Simulation summary

r²SCAN run on Li3BaInO4 (space group P42/m, no. 84) finished: net spin moment = 0.00 μB per atom
r²SCAN+rVV10 run on Ba2La6Te7 (space group Fm-3m, no. 225) finished: net spin moment = 0.00 μB per atom
r²SCAN run on NaBiNi2O6 (space group P312, no. 149) finished: net spin moment = 0.00 μB per atom
r²SCAN+rVV10 run on NaPb3 (space group Pm-3m) finished: net spin moment = 0.00 μB per atom